compound & space group & case & theory & calculated band gap [eV] \\
\hline
NbSnPtS6 & P3m1 & +2.25% shear strain between [1-100] and [11-20] & HSE06 hybrid DFT & 0.00 \\
PbGeBr$_4$ & P2/m & - & DD-r2SCANH & 3.58 \\
Cu$_3$CrTe$_4$ & P$\bar{4}$3m & - & PBEsol+DMFT & 0.00 \\
NbZr$_2$Si$_2$ & P4/mbm & uniaxial [110] strain of -3.6% & SG4 & 0.00 \\
BaGe$_3$O$_4$ & P$\bar{6}$2c & - & evGW@r2SCAN & 3.73 \\
Co4IrNiAl6 & P4mm & - & HISS & 0.00 \\
Rh3Ni7 & C2/m & -2% biaxial strain in the (100) plane & PBEsol+DMFT & 0.00 \\
K$_2$CsI$_3$ & P$\bar{3}$m1 & - & CAM-B3LYP & 7.48 \\